Simulation summary

Calculations on a substrate-free ZrO2 film 2 cation layers thick, cut parallel to the (-111) plane of the monoclinic P21/c crystal (double-sided H2O adsorption, 4 per side per 44 Å² cell) with r²SCAN+rVV10 (remark: not checked against measurements) yield an average bond length of 3-fold coordinated surface O of 2.13 Å, a mean Bader charge of 3-coordinate oxygen at the surface of -1.32 e, an average bond length of 4-fold coordinated surface O of 2.19 Å, a mean Bader charge of 4-coordinate oxygen at the surface of -1.35 e, an average metal–OH bond length of surface μ_1-OH of 2.17 Å and an average Bader charge per surface OH with 1 cation neighbor of -0.69 e.
Calculations on a substrate-free HfO2 film with a thickness of 8 cation layers, cut parallel to the (101) plane of the polar Pca21 crystal (polar c axis, 1×2 supercell, 3 F⁻ adsorbed on the positive surface and as many O replaced by F on the negative surface per 73 Å² cell) with r²SCAN+rVV10 (remark: not checked against measurements) yield an average bond length d_avg of O coordinated to 3 metal atoms at the surface with positive polarization charge of 2.13 Å and an average Bader charge of O_3c on the P+ surface of -1.30 e.